Computed values

## Nb$_2$W$_2$CN$_3$ (P3m1, #156), point defect Ti$_{Nb}$ (site 1 of 4), dopant: Ti, 8.33%
r2SCAN results
length of lattice vector a: 2.919 Å
c lattice constant: 22.84 Å
⟨d⟩ from the doped site to its 6 NNs: 2.215 Å
relative change in mean atomic volume: -0.488 %

## Zr3Ni4Ge2Si2 (Immm)
r2SCAN results
length of lattice vector a: 3.872 Å
lattice constant b: 6.433 Å
c lattice constant: 12.83 Å
crystallographic density D$_x$: 7.377 g/cc
average distance from each atom to its closest neighbor: 2.473 Å
average nearest-neighbor distance around Zr (CN = 6): 2.772 Å

## AgCu$_3$Ni$_2$Sn$_2$ (R-3m, #166)
r2SCAN results
length of lattice vector a: 4.315 Å
c lattice constant: 21.17 Å
crystallographic density D$_x$: 9.534 g/cc
average distance from each atom to its closest neighbor: 2.567 Å
minimum interatomic distance: 2.493 Å

## FeBiO$_4$ (Cmmm, #65)
r2SCAN results
length of lattice vector a: 6.629 Å
lattice constant b: 6.786 Å
c lattice constant: 3.228 Å